DFT-LDA gives ZrHfN2 in Pmmn (with the lattice vectors of ZrTiN2) a DOS within ~0.2 eV of E_F of 0.273 states/eV per atom.
r2SCAN meta-GGA gives Cd2Hg2ZnSe5 in Cm a formation energy per atom of -0.57 eV atom⁻¹.